Calculated properties

Formula  Space group  System  Functional  Remark  Result
Hf4CrN3  P63/mmc  Ti substituting for Hf (3-fold site), 12.5% Ti  WC  -  average DOS within approximately ±0.4 eV of the Fermi level 0.517 states/eV per atom; spin polarization around the Fermi energy 4.17 %; net spin magnetic moment per cell 4.867 μ_B; largest single-site spin moment (m_max) 2.496 μ_B
ordered In0.75Ga0.25As  P-4m2  neutral As vacancy (site 4 of 5), 32-atom cell  DFT (r2SCAN)  doubtful  net spin magnetic moment per cell 0.481 μ_B; largest single-site spin moment (m_max) 0.051 μ_B